DFT results

Formula, System, Method, Shortest H_ads–Cu_surf bond distance [Å], Largest-magnitude change in Nb-N bond length on adsorption (signed) [Å], Largest-magnitude change in C-H bond length on adsorption (signed) [Å], Largest-magnitude change in C-N bond length on adsorption (signed) [Å]
Nb(NtBu)(NEt2)3 adsorbed on bare Cu(111), "molecular adsorption, coverage 0.67 nm⁻²", r2SCAN+rVV10, 2.01, 0.059, 0.036, -0.018